rhombohedral GdOH (R-3m), +1.5% (0001) biaxial strain
functional: DFT-HSE06
hole conductivity effective mass (directional harmonic mean): 0.803 m₀
maximum site-projected spin moment: 6.846 μB

cubic Rb2LiAsF6 (Fm-3m), uniaxial strain ∥ [001]: -3.6%, transverse dimensions constant
functional: DFT-PBEsol
remark: doubtful
hole conductivity effective mass (directional harmonic mean): 2.247 m₀

Cu6NbVTe8 (P-4m2)
functional: DFT-PBEsol
hole conductivity effective mass (directional harmonic mean): 0.379 m₀

Ge3Cl4Br2 (P-3m1), on the lattice of Sn3Cl4Br2
functional: r²SCAN+rVV10
hole conductivity effective mass (directional harmonic mean): 1.704 m₀

C16H12N8Se2 (P-1), at 3 GPa
functional: SOGGA
hole conductivity effective mass (directional harmonic mean): 2.533 m₀

C9H3Cl2NO2S (C2/c), at 1.5 GPa
functional: r²SCAN+D3(BJ)
remark: doubtful
hole conductivity effective mass (directional harmonic mean): 4.239 m₀

monoclinic RbLiH2Br2Cl2 (C2)
functional: DFT-r2SCAN
hole conductivity effective mass (directional harmonic mean): 1.795 m₀

monoclinic PCl5 (phosphorus(V) chloride) (P21/c)
functional: DFT (LDA)
remark: doubtful
hole conductivity effective mass (directional harmonic mean): 9.131 m₀

tetragonal Li2ZnGeSe4 (I-42m)
functional: DFT-PBEsol
remark: doubtful
hole conductivity effective mass (directional harmonic mean): 0.426 m₀

hexagonal NaAlO2 (sodium aluminum dioxide) (P63/mmc)
functional: MS-PBEl
remark: doubtful
hole conductivity effective mass (directional harmonic mean): 2.315 m₀

tetragonal ordered Ba0.25Sr0.75S (P4/mmm)
functional: DFT-PBEsol
hole conductivity effective mass (directional harmonic mean): 0.512 m₀
Hill shear modulus: 31.49 GPa
VRH-averaged elastic modulus E: 78.37 GPa
elastic stiffness c11: 90.45 GPa
elastic stiffness c12: 44.39 GPa

monoclinic GaSbO4 (gallium antimonate) (C2/m)
functional: DFT-PBEsol
remark: doubtful
hole conductivity effective mass (directional harmonic mean): 5.371 m₀

LiH3O2 (C2/m), +1.5% biaxial strain in the (001) plane
functional: r²SCAN+D3(BJ)
remark: doubtful
hole conductivity effective mass (directional harmonic mean): 3.281 m₀

orthorhombic GaBPAs (Pmm2)
functional: DFT-r2SCAN
hole conductivity effective mass (directional harmonic mean): 0.216 m₀

triclinic C8H5BrN2O6 (P-1)
functional: v2-sregTM
remark: doubtful
hole conductivity effective mass (directional harmonic mean): 5.694 m₀

SbNO (Cc)
functional: GLLB-SC
hole conductivity effective mass (directional harmonic mean): 3.662 m₀

monoclinic NaBiW2S8 (C2/m)
functional: DFT-r2SCAN
remark: doubtful
hole conductivity effective mass (directional harmonic mean): 1.356 m₀

triclinic C6H6Ga2F2O4 (P-1)
functional: DFT (LDA)
remark: doubtful
hole conductivity effective mass (directional harmonic mean): 2.191 m₀

monoclinic C20H8S2 (P21/c)
functional: rVV10
remark: doubtful
hole conductivity effective mass (directional harmonic mean): 2.902 m₀

monoclinic SiIBr2 (C2/m), at the lattice parameters of GeIBr2
functional: rev-vdW-DF2
hole conductivity effective mass (directional harmonic mean): 1.845 m₀

ZnTe (F-43m), +1.2% shear strain between [110] and [001]
functional: DFT-PBEsol
hole conductivity effective mass (directional harmonic mean): 0.184 m₀
strain energy: 0.396 meV/atom
stress in shear: 0.387 GPa
lab value: unstrained ZnTe (F-43m): hole mass = 0.68 m_e

triclinic C7H8O2Te (P-1)
functional: r²SCAN+D3(BJ)
remark: doubtful
hole conductivity effective mass (directional harmonic mean): 2.255 m₀

triclinic Ag8SiGe3S12 (P1)
functional: DFT-r2SCAN
hole conductivity effective mass (directional harmonic mean): 1.898 m₀

GeH3Cl (Cmc21), at 3 GPa
functional: HSE06+D3
remark: doubtful
hole conductivity effective mass (directional harmonic mean): 1.036 m₀

triclinic CdGaAlSe3Te (P1)
functional: DFT-PBEsol
hole conductivity effective mass (directional harmonic mean): 0.316 m₀
Hill shear modulus: 18.92 GPa
VRH-averaged elastic modulus E: 48.02 GPa
isotropic Poisson ratio (VRH): 0.269
polycrystalline longitudinal elastic wave velocity v_l: 3.444 km/s

monoclinic TaNbO5 (Pm), (001)-plane biaxial strain: +2.4%, cell clamped out of plane
functional: DFT-r2SCAN
remark: doubtful
hole conductivity effective mass (directional harmonic mean): 2.213 m₀
strain energy: 26.10 meV/atom

LiSr2AgO4 (P4/mmm)
functional: WC
remark: doubtful
hole conductivity effective mass (directional harmonic mean): 1.651 m₀

Cs2ScI5 (P4/mmm), +1.5% uniaxial strain along [001]
functional: LAK
remark: doubtful
hole conductivity effective mass (directional harmonic mean): 0.889 m₀

monoclinic ordered Mg0.5Zn0.5O (C2/m), +1.5% (001) biaxial strain
functional: DFT-PBEsol
hole conductivity effective mass (directional harmonic mean): 1.019 m₀
strain energy: 4.234 meV/atom
avg. in-plane stress (+ = tension): 4.899 GPa

monoclinic C6H2F4O2 (P21/c)
functional: r²SCAN+D3(BJ)
remark: doubtful
hole conductivity effective mass (directional harmonic mean): 7.712 m₀

orthorhombic InAl3AsSb3 (Amm2)
functional: r²SCAN+D3(BJ)
hole conductivity effective mass (directional harmonic mean): 0.176 m₀
median photon energy of the optical transitions: 3.954 eV

YGaO3 (Pm-3m), on the lattice of LaGaO3
functional: WC
hole conductivity effective mass (directional harmonic mean): 0.791 m₀